DFT results

Na₅HCl₄ (space group R-3m) by DFT-PBEsol => m_e* 0.40 mₑ